{"formula": "K2RbCs3Sb2", "sg": "P3m1", "case": "Ba-on-K substitution (site 1 of 2), substitution level 1/8", "xc": "HSE06", "computed width of the largest electronic gap close to EF [eV]": 0.283, "largest local spin magnetic moment μ_spin [μ_B]": 0.063}
{"formula": "Al4TiGeO10", "sg": "Amm2", "case": "neutral Ti-on-Al antisite (site 2 of 2), 48-atom cell", "xc": "DD-r2SCANH", "remark": "doubtful", "computed width of the largest electronic gap close to EF [eV]": 3.248}
{"formula": "RbLi2YCl6", "sg": "R-3", "case": "neutral Li interstitial, 40-atom cell", "xc": "vdW-DF-cx", "remark": "doubtful: the moment doesn't fit the electron count, so bands are partly filled on this k-mesh", "computed width of the largest electronic gap close to EF [eV]": 5.202, "computed occupied-unoccupied gap [eV]": 0.000}
{"formula": "Al4PAs3", "sg": "I-42m", "xc": "WC", "computed width of the largest electronic gap close to EF [eV]": 1.244, "computed occupied-unoccupied gap [eV]": 1.244}
{"formula": "SrBaPBr", "sg": "R3m", "xc": "PBEsol", "computed width of the largest electronic gap close to EF [eV]": 1.279, "computed occupied-unoccupied gap [eV]": 1.279}
{"formula": "CdZn2Te3", "sg": "Cmc2_1", "case": "neutral Zn vacancy defect, calculated in a cell of 36 atoms", "xc": "HSE06", "computed width of the largest electronic gap close to EF [eV]": 1.898, "computed occupied-unoccupied gap [eV]": 0.000}
{"formula": "rutile TiO2", "case": "Ir-on-Ti substitution, substitution level 1/8", "xc": "r2SCAN", "computed width of the largest electronic gap close to EF [eV]": 0.350, "computed occupied-unoccupied gap [eV]": 0.092, "experiment": "undoped TiO2 (rutile, P42/mnm): band gap 3.0 eV (direct)"}
{"formula": "NaC2O2", "sg": "P21/c", "case": "neutral C vacancy (site 1 of 2), 40-atom cell", "xc": "HISS", "computed width of the largest electronic gap close to EF [eV]": 3.293, "computed occupied-unoccupied gap [eV]": 3.293}
{"formula": "zinc-blende ZnSe", "sg": "F-43m", "xc": "vdW-DF-cx", "computed width of the largest electronic gap close to EF [eV]": 1.420, "computed occupied-unoccupied gap [eV]": 1.420, "experiment": "band gap 2.67 eV (300 K, direct)"}
{"formula": "InGaB2P4", "sg": "Amm2", "xc": "r2SCAN", "computed width of the largest electronic gap close to EF [eV]": 0.346, "computed occupied-unoccupied gap [eV]": 0.346}
{"formula": "CuLi5O4", "sg": "C2/m", "case": "Cd-on-Cu substitution, substitution level 1/7", "xc": "LDA", "remark": "doubtful", "computed width of the largest electronic gap close to EF [eV]": 0.464}
{"formula": "Al7As3Sb4", "sg": "R3m", "case": "neutral Sb antisite on the As site (site 3 of 3), calculated in a cell of 42 atoms", "xc": "HSE03", "computed width of the largest electronic gap close to EF [eV]": 1.058, "computed occupied-unoccupied gap [eV]": 1.058}
{"formula": "Ba2SiS4", "sg": "Ama2", "case": "Sb substituting for Si, 1 in 4", "xc": "HSE06", "computed width of the largest electronic gap close to EF [eV]": 1.467, "computed occupied-unoccupied gap [eV]": 1.025, "total spin moment ms of the cell [μ_B]": 1, "largest local spin magnetic moment μ_spin [μ_B]": 0.254}
{"formula": "NiCN2", "sg": "Cmcm", "case": "neutral Ni vacancy, 32-atom cell", "xc": "HSE06", "computed width of the largest electronic gap close to EF [eV]": 1.859, "computed occupied-unoccupied gap [eV]": 0.000, "largest local spin magnetic moment μ_spin [μ_B]": 1.593}
{"formula": "BSeS", "sg": "P-1", "xc": "mBEEF", "computed width of the largest electronic gap close to EF [eV]": 2.340, "computed occupied-unoccupied gap [eV]": 2.340}
{"formula": "Sr2H2BrI", "sg": "P4mm", "case": "S-on-Br substitution, substitution level 1/4", "xc": "PBEsol", "computed width of the largest electronic gap close to EF [eV]": 2.655, "computed occupied-unoccupied gap [eV]": 0.000}
{"formula": "HgCd3Se2Te2", "sg": "Pm", "case": "neutral Te vacancy defect (next to 3 Cd and 1 Hg), calculated in a cell of 32 atoms", "xc": "PBEsol", "computed width of the largest electronic gap close to EF [eV]": 0.560, "computed occupied-unoccupied gap [eV]": 0.560}
{"formula": "CaOBr", "case": "two-dimensional (2D) nanosheet", "xc": "AM05", "computed width of the largest electronic gap close to EF [eV]": 3.022, "computed occupied-unoccupied gap [eV]": 3.022}
{"formula": "MnFrSb", "sg": "P4/nmm", "case": "neutral Sb vacancy defect, calculated in a cell of 24 atoms", "xc": "HSE06", "computed width of the largest electronic gap close to EF [eV]": 0.400, "computed occupied-unoccupied gap [eV]": 0.000}
{"formula": "CuYSrS3", "sg": "P2_1/m", "case": "neutral S vacancy defect (next to 2 Sr and 3 Y), calculated in a cell of 36 atoms", "xc": "r2SCAN", "computed width of the largest electronic gap close to EF [eV]": 0.724, "computed occupied-unoccupied gap [eV]": 0.081}
{"formula": "BaO6Br2", "sg": "C2/c", "case": "neutral O vacancy defect (site 1 of 3), calculated in a cell of 36 atoms", "xc": "HSE06", "computed width of the largest electronic gap close to EF [eV]": 4.217, "computed occupied-unoccupied gap [eV]": 4.217}
{"formula": "Zn2Cd5STe6", "sg": "P1", "case": "Bi-on-Te substitution (site 6 of 6), substitution level 1/12", "xc": "DD-RSH-CAM", "computed width of the largest electronic gap close to EF [eV]": 0.839, "computed occupied-unoccupied gap [eV]": 0.000, "largest local spin magnetic moment μ_spin [μ_B]": 0.228}
{"formula": "MgCd2ZnTe4", "sg": "R3m", "case": "Sb substituting for Te (next to 1 Cd and 3 Zn), 1 in 16", "xc": "r2SCAN", "remark": "doubtful: the moment doesn't fit the electron count, so bands are partly filled on this k-mesh", "computed width of the largest electronic gap close to EF [eV]": 1.345, "computed occupied-unoccupied gap [eV]": 0.000}
{"formula": "Zn5BeS3Se3", "sg": "Cm", "case": "neutral native Be interstitial, calculated in a cell of 36 atoms", "xc": "HSE06", "computed width of the largest electronic gap close to EF [eV]": 1.941, "computed occupied-unoccupied gap [eV]": 1.941}
{"formula": "Ta2Al2Mg4SeN7", "sg": "Cm", "case": "two solute atoms near each other", "xc": "rMS-RPBEl", "computed width of the largest electronic gap close to EF [eV]": 3.040, "computed occupied-unoccupied gap [eV]": 0.000}
{"formula": "SnCd3Se4", "sg": "I-42m", "case": "Al-on-Sn substitution, substitution level 1/4", "xc": "PBEsol", "computed width of the largest electronic gap close to EF [eV]": 0.359, "computed occupied-unoccupied gap [eV]": 0.000}
{"formula": "GaNi2AgF8", "sg": "Cmmm", "case": "neutral F vacancy defect (2-fold site), calculated in a cell of 24 atoms", "xc": "r2SCAN50", "remark": "doubtful", "computed width of the largest electronic gap close to EF [eV]": 3.983}
{"formula": "In3Al2NP4", "sg": "Cm", "case": "neutral In vacancy (next to 4 P), 30-atom cell", "xc": "r2SCANh", "remark": "doubtful", "computed width of the largest electronic gap close to EF [eV]": 0.692, "computed occupied-unoccupied gap [eV]": 0.692}
{"formula": "RbKAuSb", "sg": "P21/m", "case": "Cs substituting for Rb, 1 in 8", "xc": "M11", "computed width of the largest electronic gap close to EF [eV]": 5.745, "computed occupied-unoccupied gap [eV]": 5.745}
{"formula": "chalcopyrite SnZnP2", "case": "vanadium-on-Sn substitution, substitution level 1/8", "xc": "HSE06", "remark": "doubtful", "computed width of the largest electronic gap close to EF [eV]": 0.856, "experiment": "undoped SnZnP2 (chalcopyrite, I-42d): band gap 1.66 eV (at Γ)"}
{"formula": "AuPO4", "sg": "C2/c", "case": "Ge-on-Au substitution, substitution level 1/6", "xc": "HSE06", "computed width of the largest electronic gap close to EF [eV]": 1.987, "computed occupied-unoccupied gap [eV]": 1.987, "total spin moment ms of the cell [μ_B]": 1, "largest local spin magnetic moment μ_spin [μ_B]": 0.615}
{"formula": "langasite-type Ba3Ga3Si2NbO14", "case": "H-on-O substitution (site 1 of 3), 2.38% H-doped", "xc": "LDA", "computed width of the largest electronic gap close to EF [eV]": 3.512, "computed occupied-unoccupied gap [eV]": 0.000}